Computed values

zincblende beryllium selenide by LDA -> mean atomic volume 16.4 Å^3/atom
Mg5S3Se2 in I-4m2, tetragonal by PET-OMat-S (machine-learned potential) -> K0 50 GPa
Rb4CdP2 in R-3m, rhombohedral by PET-MAD-S 1.6 (machine-learned potential) -> stiffness matrix element C44 4.65 GPa, Poisson's ratio (Voigt–Reuss–Hill average) 0.327, polycrystalline longitudinal elastic wave velocity vl 2.788 km s⁻¹, speed of sound (shear waves, polycrystal) 1.413 km s⁻¹, ΘD (elastic) 137.3 K
MnIrCu2 in I4/mmm by HSE06 -> calculated electronic band gap 0.00 eV
CoNi7 in Fm-3m, on the lattice of CoIr7 by PBEsol (remark: without LO-TO splitting) -> highest-frequency Γ mode without LO–TO splitting 126 1/cm
Ca2La2Ir in P4/mmm, tetragonal by optB88-vdW -> mean atomic volume 36.3 Å^3/atom
RbIn4 in I4/mmm by r²SCAN -> calculated density 5.840 g/cm^3, mean distance to the closest neighbouring atom 3.124 Å, cell parameter a 4.928 Å, unit-cell parameter c 12.76 Å, mean distance between the rubidium site and the 16 closest atoms 3.903 Å
SrPdF6 in Fm-3m, cubic, +3% biaxial strain parallel to (001), zero out-of-plane strain by PBEsol (remark: without LO-TO splitting) -> highest-frequency Γ mode without LO–TO splitting 587 1/cm